| Formula | Space group | Theory | Remark | Result |
|---|---|---|---|---|
| AuLaSe2 | No. 58 | r2SCAN | without LO-TO splitting | highest phonon wavenumber at q = 0 (without LO–TO splitting) 227 cm-1 |
| CaIn2O4 | No. 63 | SevenNet-l3i5+D3(BJ) (machine-learned potential) | - | cell volume per atom 12.8 Å³/atom |
| Li2CdI4 | I-42m | PET-OMat-S (machine-learned potential) | - | cell volume per atom 39.0 Å³/atom |
| CdHgSe4Zn2 | No. 121 | PBEsol | - | Debye characteristic temperature from elastic data 206.2 K |